Compound  System  Functional  Remark  Activation barrier (from the adsorbed state) [eV]  Transition-state energy (relative to the separated reactants) [eV]
bare Mo(110)  reaction toluidine → C7H8N* + H* (by N-H scission; toluidine = p-toluidine), 1.12 nm² cell  optB88-vdW//r2SCAN+rVV10  r2SCAN+rVV10 missed its lab check on barriers  0.90  -2.12